DFT results

Calculations on the (110) surface of cubic Ru₂GeSi (Fm3̄m, No. 225) (8.4 Å thick film) with HSEsol yield a work function φ of 4.94 eV.
With SCAN+rVV10, we obtain for a (100)-oriented slab of Ta₄Cr intermetallic (approx. thickness: 7 Å, orientation: {210} (parent cubic basis), substitution: V for outermost Ta) (remark: doubtful) a work function φ of 3.98 eV.
With r²SCAN+rVV10, we obtain for a 2D sheet of trigonal CoTeS (P3m1, No. 156) (2-layer stack) (remark: doubtful) a work function φ of 4.63 eV.
With PBEsol, we obtain for the (110) surface of tetragonal Ti₂FePt intermetallic (P4/mmm, No. 123) (4.0 Å thick film) a work function φ of 4.36 eV.
Calculations on the (110) surface of cubic VMnAl₂ intermetallic (F4̄3m, No. 216) (12.4 Å thick film) with PBEsol yield a work function φ of 4.65 eV.
With v2-sregTM, we obtain for the (112̄0) surface of trigonal PdNi₂InSb (palladium nickel indium antimonide) (P3m1, No. 156) (8.4 Å thick film) a work function φ of 4.69 eV.
With MS0, we obtain for the (110) surface of Ca2Au3Al4Si2 (Cmmm) (12.2 Å film) a work function φ of 4.05 eV.
Calculations on the (001) surface of monoclinic Co₂Ag₂Cu₃ intermetallic (C2/m, No. 12) (11.8 Å thick film) with PBEsol yield a work function φ of 4.23 eV.
With LDA, we obtain for the (101̄1) surface of trigonal Ta₁₀Ge₇ (tantalum germanide) (P3̄1m, No. 162) (8.4 Å thick film) a work function φ of 4.26 eV.
With HSE06, we obtain for the (100) surface of tetragonal CaFeNiSi₂ (calcium iron nickel silicide) (I4̄m2, No. 119) (5.8 Å thick film) a work function φ of 3.80 eV.
With r²SCAN+D4, we obtain for the (110) surface of tetragonal BaCaAu₂ intermetallic (P4/mmm, No. 123) (10.6 Å thick film) a work function φ of 2.54 eV.
Calculations on the (101̄0) surface of trigonal La₂PdAl₆ intermetallic (P3̄m1, No. 164) (21.0 Å thick film) with HSE06 yield a work function φ of 3.04 eV.
With r2SCAN, we obtain for the (100) surface of tetragonal In₄PAs₂Sb (I4̄2m, No. 121) (12.3 Å thick film) (remark: doubtful) a work function φ of 4.63 eV.
Calculations on the (112̄0) surface of trigonal U₂AsN₂ (P3̄m1, No. 164) (3.8 Å thick film) with optB86b-vdW+SOC yield a work function φ of 3.34 eV.
Calculations on the (101) surface of tetragonal TaRh intermetallic (P4/mmm, No. 123) (18.2 Å thick film) with r²SCAN+SOC yield a work function φ of 4.45 eV.
Calculations on the (100) surface of tetragonal Mg₄RhNi intermetallic (I422, No. 97) (9.3 Å thick film) with HSE06 yield a work function φ of 3.42 eV.
Calculations on the (100) surface of monoclinic Ru₂O₅ (ruthenium oxide) (C2/m, No. 12) (7.7 Å thick film) with WC yield a work function φ of 5.42 eV.
With LDA, we obtain for the (110) surface of MgZrPdAg (F-43m) (18.6 Å film) a work function φ of 4.12 eV.
With r2SCAN, we obtain for a (110)-oriented slab of GdAl intermetallic (thickness t ≈ 8 Å) a work function φ of 3.58 eV.
With HSE06, we obtain for the (001) surface of cubic CaInF₆ (calcium indium fluoride) (Fm3̄m, No. 225) (12.9 Å thick film) a work function φ of 11.00 eV.
Calculations on the (101) surface of tetragonal PdAuAl₄ intermetallic (P4/mmm, No. 123) (6.9 Å thick film) with r2SCAN yield a work function φ of 4.33 eV.
Calculations on the (112̄0) surface of rhombohedral Sc₄Pt₂AgZn intermetallic (R3̄m, No. 166) (9.3 Å thick film) with r2SCAN yield a work function φ of 3.72 eV.
Calculations on the (100) surface of monoclinic Ti₂VPd₈ intermetallic (C2/m, No. 12) (13.1 Å thick film) with r2SCAN yield a work function φ of 3.63 eV.
Calculations on the (110) surface of W2MoGe2Si4 (I4mm) (9.1 Å film) with rev-vdW-DF2 yield a work function φ of 4.54 eV.
With r²SCAN+D3(BJ), we obtain for the (0001) surface of In2Te3 (R-3c) (13.3 Å film) (remark: doubtful) a work function φ of 5.73 eV.
With r2SCAN, we obtain for the (100) surface of CaPd2InGa (P4/nmm) (8.7 Å film) a work function φ of 3.87 eV.
With PBEsol, we obtain for the (100) surface of tetragonal Hf₂ZrNbN₄ (hafnium zirconium niobium nitride) (I4̄m2, No. 119) (6.7 Å thick film) a work function φ of 2.44 eV.
Calculations on the (100) surface of orthorhombic TiTa intermetallic (Cmmm, No. 65) (6.9 Å thick film) with r²SCAN+SOC (remark: doubtful: the cells may differ in a second way, such as a distortion that only some of them made, so their differences needn't come from the stated change) yield a work function φ of 4.77 eV.
Calculations on the (100) surface of TaPd3 (Pmmn) (11.3 Å film) with rMS-RPBEl yield a work function φ of 4.65 eV.
With LDA, we obtain for the (010) surface of orthorhombic TiCu₂ intermetallic (Cmcm, No. 63) (6.8 Å thick film) a work function φ of 4.63 eV.
Calculations on the (311) surface of cubic IrSn₂ intermetallic (Fm3̄m, No. 225) (9.6 Å thick film) with PBEsol yield a work function φ of 4.63 eV.
Calculations on the (101̄0) surface of hexagonal Sc₂Fe₃Cu intermetallic (P6₃/mmc, No. 194) (4.2 Å thick film) with r²SCAN+rVV10 yield a work function φ of 3.30 eV.